Computed values

Crystal, Case, Method, Remark, Result
B + Rh system (two neutral atoms in free space), "spin-polarized (unrestricted), lowest state found", scalar-relativistic r²SCAN, -, net number of unpaired electrons at 1.1 Å 0.00; net number of unpaired electrons at 1.2 Å 0.00; net number of unpaired electrons at 1.3 Å 0.00; net number of unpaired electrons at 1.4 Å 0.00
S + Sb system (two neutral atoms in free space), "spin-polarized (unrestricted), lowest state found", scalar-relativistic r²SCAN, -, net number of unpaired electrons at 0.25 Å 1; net number of unpaired electrons at 0.3 Å 1; net number of unpaired electrons at 0.35 Å 1; net number of unpaired electrons at 0.4 Å 1; net number of unpaired electrons at 0.45 Å 3; net number of unpaired electrons at 0.5 Å 3
an isolated pair of neutral Li and Mo atoms, "lowest electronic state found, spin-unrestricted", scalar-relativistic r²SCAN, -, net number of unpaired electrons at 0.8 Å 1; net number of unpaired electrons at 0.9 Å 1; net number of unpaired electrons at 1 Å 1; net number of unpaired electrons at 1.1 Å 3; net number of unpaired electrons at 1.2 Å 3; net number of unpaired electrons at 1.3 Å 3
Ge + Zr system (two neutral atoms in free space), "spin-polarized (unrestricted), lowest state found", scalar-relativistic MP2, "less sure, as one determinant describes the pair poorly; unlike r2SCAN's", net number of unpaired electrons at 1.4 Å 0.00
V + Xe system (two neutral atoms in free space), "spin-polarized (unrestricted), lowest state found", scalar-relativistic r²SCAN, -, net number of unpaired electrons at 0.3 Å 1; net number of unpaired electrons at 0.35 Å 1; net number of unpaired electrons at 0.4 Å 3; net number of unpaired electrons at 0.45 Å 3; net number of unpaired electrons at 0.5 Å 3; net number of unpaired electrons at 0.6 Å 3
F + K system (two neutral atoms in free space), "spin-polarized (unrestricted), lowest state found", scalar-relativistic MP2, unlike r2SCAN's, net number of unpaired electrons at 0.125 Å 2; net number of unpaired electrons at 0.15 Å 2; net number of unpaired electrons at 0.2 Å 2; net number of unpaired electrons at 0.25 Å 2; net number of unpaired electrons at 0.3 Å 2; net number of unpaired electrons at 0.35 Å 2
Pd + Hg system (two neutral atoms in free space), "spin-polarized (unrestricted), lowest state found", scalar-relativistic LDA, unlike r2SCAN's, net number of unpaired electrons at 1 Å 0.00
F + Lu system (two neutral atoms in free space), "spin-polarized (unrestricted), lowest state found", scalar-relativistic CCSD(T), unlike r2SCAN's, net number of unpaired electrons at 0.45 Å 2; net number of unpaired electrons at 0.5 Å 2; net number of unpaired electrons at 0.6 Å 2; net number of unpaired electrons at 0.7 Å 2
Te + W system (two neutral atoms in free space), "spin-polarized (unrestricted), lowest state found", scalar-relativistic MP2, unlike r2SCAN's, net number of unpaired electrons at 1.6 Å 2; net number of unpaired electrons at 1.8 Å 2
an isolated pair of neutral S atoms, "lowest electronic state found, spin-unrestricted", scalar-relativistic r²SCAN, -, net number of unpaired electrons at 0.9 Å 2; net number of unpaired electrons at 1 Å 2; net number of unpaired electrons at 1.1 Å 2; net number of unpaired electrons at 1.2 Å 2; net number of unpaired electrons at 1.3 Å 2; net number of unpaired electrons at 1.4 Å 2
Mg + Ta system (two neutral atoms in free space), "spin-polarized (unrestricted), lowest state found", scalar-relativistic r²SCAN, -, net number of unpaired electrons at 0.25 Å 3; net number of unpaired electrons at 0.3 Å 3; net number of unpaired electrons at 0.35 Å 3; net number of unpaired electrons at 0.4 Å 3; net number of unpaired electrons at 0.45 Å 3; net number of unpaired electrons at 0.5 Å 3
an isolated pair of neutral Mn and Cs atoms, "lowest electronic state found, spin-unrestricted", scalar-relativistic PBE0, unlike r2SCAN's, net number of unpaired electrons at 1.5 Å 2; net number of unpaired electrons at 1.6 Å 2; net number of unpaired electrons at 3.25 Å 6
Cu + Hf system (two neutral atoms in free space), "spin-polarized (unrestricted), lowest state found", scalar-relativistic r²SCAN, -, net number of unpaired electrons at 0.35 Å 3; net number of unpaired electrons at 0.4 Å 3; net number of unpaired electrons at 0.45 Å 3; net number of unpaired electrons at 0.5 Å 3; net number of unpaired electrons at 0.6 Å 5; net number of unpaired electrons at 0.7 Å 5
an isolated pair of neutral B and I atoms, "lowest electronic state found, spin-unrestricted", scalar-relativistic LDA, unlike r2SCAN's, net number of unpaired electrons at 1 Å 0.00
He + Ba system (two neutral atoms in free space), "spin-polarized (unrestricted), lowest state found", scalar-relativistic Hartree-Fock, unlike r2SCAN's, net number of unpaired electrons at 1 Å 0.00; net number of unpaired electrons at 1.1 Å 0.00
an isolated pair of neutral Zr and Pd atoms, "lowest electronic state found, spin-unrestricted", scalar-relativistic LDA, unlike r2SCAN's, net number of unpaired electrons at 0.45 Å 2; net number of unpaired electrons at 0.5 Å 2